{"compound": "WSeTe", "system": "sheet, two layers, turned 180°, Te over Se", "method": "DFT (LDA)", "remark": "doubtful", "electron affinity [eV]": 4.4}